{"compound": "CsF6RbTe", "space_group": "P3", "method": "r2SCAN0", "volume [Å³ per atom]": 18.6}
{"compound": "S8Ta5", "space_group": "P2/m", "system": "NSP calculation", "method": "r2SCAN+rVV10", "volume [Å³ per atom]": 17.9}
{"compound": "F3O8P2V2", "space_group": "I4mm", "method": "r2SCAN+U", "volume [Å³ per atom]": 14.3}
{"compound": "NaLiFeO3", "space_group": "Fdd2", "method": "r2SCAN+U", "volume [Å³ per atom]": 9.7}